DFT results

CsTaCl3 (P63/mmc) | PET-OMat-S (machine-learned potential) | formation energy per atom -1.4 eV/atom